First-principles data

Formula  Space group  Case  Method  Remark  Result
Bi4Se2S  R-3m  neutral Se-on-Bi antisite (6-fold site), 28-atom cell  r²SCAN+D3(BJ)  -  density of states N(E) averaged over approximately E_F ± 0.4 eV 0.178 states/eV per atom
orthorhombic TiNb2WAl12 intermetallic  Cmm2  neutral Al monovacancy (VAl) (next to 8 Al, 3 Nb and 1 W), 48-atom supercell  r2SCAN  -  density of states N(E) averaged over approximately E_F ± 0.4 eV 0.264 states/eV per atom
tetragonal hafnium chromium nitride HfCrN  P4/nmm  substitutional Ni on the Cr site (NiCr), on 1 of 8 sublattice sites  HSE06  doubtful  total spin moment per cell 1.615 Bohr magnetons; largest single-site spin moment (m_max) 3.346 Bohr magnetons
cubic ZrAu2Ga intermetallic  Fm-3m  (110) surface, t_film = 7.0 Å  HISS  doubtful: it includes the strain energy of another functional's geometry  γ_surf 1.3 J m⁻²
laitakarite (Bi4Se3)  -  substitutional Ge on the Bi site (GeBi) (6-fold site), on 1 of 16 sublattice sites  rVV10  -  ΔE_sub 0.3 eV
hexagonal Sc3RuRh2Ga3 intermetallic  P-62m  (10-10) surface, t_film = 6.3 Å  r²SCAN+SOC  -  calculated band gap 0.0 eV
La2PTe  R-3m  neutral Te vacancy, 28-atom cell  HSE06  -  density of states N(E) averaged over approximately E_F ± 0.4 eV 0.420 states/eV per atom
triclinic lanthanum tantalum oxide La3TaO7  P-1  substitutional Cl on the O site (ClO) (site 6 of 7), on 1 of 28 sublattice sites  HSE06  -  unit cell dimension a 6.687 Å; unit-cell edge length b 6.929 Å; length of lattice vector c 7.819 Å; average of the 4 shortest interatomic distances from the doping site 2.837 Å; lattice volume change on a per-atom basis 2.491 %
orthorhombic ordered In0.8Ga0.2P0.8Sb0.2(010) surface  Imm2  t_film = 4.2 Å  HISS+SOC  -  conduction band minimum below the vacuum level 3.7 eV
La2STe2  Cmc21  (100) surface, 9.0 Å film  HSE06  -  average nearest-neighbor distance 2.915 Å; geometric slab thickness excluding atomic radii 7.367 Å; minimum interatomic distance 2.609 Å
thallium zirconium bromide Tl2ZrBr6  -  (001) thin film, ~12 Å thick, indexed on the ordered crystal's axes, outermost Br replaced by I  LDA  -  conduction band minimum below the vacuum level 4.1 eV
tetragonal NiCu6Zn intermetallic  P4/mmm  -  PBEsol  -  density of states N(E) averaged over approximately E_F ± 0.4 eV 0.368 states/eV per atom
hexagonal La3Rh2CuIn3 intermetallic  P-62m  -  r2SCAN  -  ΔE_f -0.7 eV/atom
hexagonal LaYNi4Sn2 intermetallic  P-6m2  (11-20) surface, t_film = 10.9 Å  r2SCAN  -  γ_surf 1.4 J m⁻²
YCu2Sb2S2O4  I4/mmm  -  OFR2  -  density of states N(E) averaged over approximately E_F ± 0.4 eV 0.305 states/eV per atom
rhombohedral cadmium hafnium oxide CdHfO3  R-3  -  HSE06  -  cell volume per atom 13 Å³/atom
cubic CuInSn intermetallic  F-43m  (110) surface, t_film = 4.5 Å  HSE06  -  calculated band gap 0.0 eV
rhombohedral ordered LaIn0.25Ga0.75  R-3m  -  r2SCAN  -  ΔE_f -0.6 eV/atom
tetragonal manganese selenide MnSe  P4/nmm  -  rVV10  doubtful: it relaxed to a cell whose proportions differ from the given one's by over 8%  density of states N(E) averaged over approximately E_F ± 0.4 eV 0.154 states/eV per atom; largest single-site spin moment (m_max) 3.643 Bohr magnetons
orthorhombic Cu3PS4  Pmn21  substitutional Hg on the Cu site (HgCu) (site 1 of 2), on 1 of 12 sublattice sites  PBEsol  -  calculated largest eigenvalue gap in the neighborhood of the Fermi level 0.602 eV; calculated energy separation between the highest filled and lowest empty states 0.000 eV
monoclinic Zr7TaC4N4  Pm  neutral C monovacancy (VC) (site 3 of 4), 32-atom supercell  r2SCAN  -  density of states N(E) averaged over approximately E_F ± 0.4 eV 0.291 states/eV per atom
cubic magnesium palladium boride Mg2Pd6B  Fm-3m  -  PET-OMat-S (machine-learned potential)  -  VRH Poisson's ratio 0.327; v_L (polycrystal) 4.912 km s⁻¹; transverse acoustic velocity v_T in polycrystalline form 2.492 km s⁻¹; θ_D from the mean sound velocity 338.0 K
Mg2Y2Cu  Ibam  (100) surface, 12.7 Å film  r2SCAN  -  average nearest-neighbor distance 2.839 Å; geometric slab thickness excluding atomic radii 11.57 Å; minimum interatomic distance 2.719 Å
monoclinic Y4CTe2(110) surface  C2/m  t_film = 10.9 Å  vdW-DF-cx  doubtful: it includes the strain energy of another functional's geometry  γ_surf 1.3 J m⁻²